Q: What does HSE06 give for the C_{N}-Li_{Al} complex in aluminum nitride (charge -2, spin 1/2, about C3v symmetry, nucleus: Al with 4 N at 1.83 to 1.91 Å, 4.88 Å from the atom with the most spin, mean of 3 alike) (remark: the isotropic part lacks core polarization)?
A: The smallest-magnitude principal value of the ²⁷Al hyperfine tensor is 2.17 MHz, the principal ²⁷Al hyperfine coupling of second-largest magnitude is 2.41 MHz and the largest-magnitude principal value of the ²⁷Al hyperfine tensor is 3.59 MHz.

Task: estimate the HSE06 result for the Ca_{Al}-Cl_{O} complex in α-aluminum oxide (charge +1, spin 1/2, about C1 symmetry, nucleus: Al with 6 O at 1.78 to 2.22 Å, 2.22 Å from the atom with the most spin) (remark: the isotropic part lacks core polarization).
Answer: smallest-magnitude principal value of the ²⁷Al hyperfine tensor -21.3 MHz, principal ²⁷Al hyperfine coupling of second-largest magnitude -22.3 MHz and largest-magnitude principal value of the ²⁷Al hyperfine tensor -22.9 MHz